Calculated properties

magnesium tin zinc oxide Mg3Sn2ZnO6 (Pm) / rVV10 / unit-cell edge length a: 3.770 Å / unit cell dimension b: 4.204 Å / length of lattice vector c: 10.08 Å / D_calc: 4.902 g/cm^3 / avg. NN distance rNN: 2.083 Å / conventional unit cell angle β: 90.18 deg
yttrium silver sulfide YAgS2 (P3m1) / PET-MAD-S 1.6+D3(BJ) (machine-learned potential) / elastic stiffness coefficient c44: 6.54 GPa / VRH Poisson's ratio: 0.381 / aggregate compressional wave velocity VP: 4.336 km/s / transverse wave speed cT in a polycrystalline solid: 1.901 km/s / Debye temperature from elastic constants: 224.8 K
GePd4Si (Imma) / BEEF-vdW / average volume per atom: 15.7 Å3/atom
AgAuBr3Cl2Cs3 (I4mm) / r2SCAN+D4 / E_form: -1.44 eV per atom
LiZnBO3 (P-1) / r2SCAN+D3(BJ)-ATM / mean clamped-ion dielectric constant: 2.924 / mean long-wavelength refractive index: 1.710
HgSSeZn (Cc), -2.4% axial strain in the [010] direction / Stillinger-Weber (force field) (remark: without LO-TO splitting) / highest optical phonon frequency at Γ: 434 cm-1
Ca2Cl3I (Cm) / HSE06+D3(BJ) / E_form: -2.54 eV per atom
Ge2Si2Sn (Cm) / GFN1-xTB (tight binding) / average volume per atom: 24.6 Å3/atom
zirconium gold phosphide ZrAu5P (P4/mmm) / DFT (PBEsol) / average volume per atom: 18.1 Å3/atom
SSeTeZn3 (Cm), [001]–[010] shear strain: +3.38% / r2SCAN+D3(BJ)-ATM / energy difference ΔE with respect to the unstrained lattice: 3.398 meV atom⁻¹ / τ: 1.393 GPa
TiCo2Al2 (I4/mmm) / r2SCAN meta-GGA / density of states within about 0.4 eV of the Fermi energy: 0.832 states/eV per atom / electron spin polarization in an energy window around EF: -38.01 % / maximum spin magnetic moment on a single atom: 1.744 Bohr magnetons
silver zirconium selenide AgZrSe2 (P-3m1) / optB88-vdW / lowest optical-branch frequency at the BZ center (negative for an imaginary mode): 59.02 cm-1